Calculated properties

Formula & Symmetry & Theory & Remark & Result \\
\hline
rhombohedral V$_{2}$Se$_{3}$ & R-3c, rhombohedral & AM05 & doubtful: it includes the strain energy of another functional's geometry & ΔE$_{f}$ -0.6 eV/atom \\
PbZn5Se4Te2 & P3m1 & DFT (PBEsol) & - & theoretical band gap 0.0 eV \\